DFT results

Formula	Space group	Method	Remark	Result
orthorhombic Cd3 Se4 Te1 Zn2	No. 44	r²SCAN+SOC	The undoped crystal's own electrons and holes change the coefficient by 10 μV/K or more up to 10¹⁸ per cm³ at 900 K, and the second set's often at heavier doping and lower temperature too. Those values hang on the gap, and on giving electrons and holes the same relaxation time. r2SCAN usually makes a gap too narrow. HSE06 gives these bands a gap of 1.21 eV	equilibrium electron-hole pair density of the undoped crystal at 600 K 6e+15 cm⁻³; equilibrium electron-hole pair density of the undoped crystal at 900 K 1.5e+17 cm⁻³
orthorhombic Sb1 Se1	No. 44	r²SCAN+SOC	The undoped crystal's own electrons and holes change the coefficient by 10 μV/K or more up to 10²⁰ per cm³ at 300 K, up to 10²⁰ at 600 K and up to 10²⁰ at 900 K, and the second set's often at heavier doping and lower temperature too. Those values, of which some even have their sign reversed, hang on the overlap, and on giving electrons and holes the same relaxation time. r2SCAN can close a real gap. HSE06 gives these bands a gap of 0.02 eV	equilibrium electron-hole pair density of the undoped crystal at 300 K 1.8e+19 cm⁻³; equilibrium electron-hole pair density of the undoped crystal at 600 K 4.4e+19 cm⁻³; equilibrium electron-hole pair density of the undoped crystal at 900 K 8.7e+19 cm⁻³
orthorhombic CuTa2O6	No. 47	DFT (r2SCAN)	-	root-mean-square displacement of oxygen atoms along a at 298 K 0.074 Å; u_rms(O) along b at 298 K 0.075 Å; r.m.s. amplitude of thermal vibration of O along the c-axis at T = 298 K 0.078 Å
orthorhombic C4 Fe1 Sc3	No. 71	DFT (r2SCAN)	-	rms atomic displacement of scandium per Cartesian direction at 0 K 0.039 Å; rms atomic displacement of iron per Cartesian direction at 0 K 0.037 Å; rms atomic displacement of carbon per Cartesian direction at 0 K 0.054 Å